When LiSn2SbBr8 (P4mm) is calculated with rev-vdW-DF2, the density is 3.531 g/cm3, the mean nearest-neighbour distance is 2.724 Å, the lattice constant a is 5.607 Å, the length of lattice vector c is 15.04 Å and the mean first-shell distance at the Li site is 2.403 Å.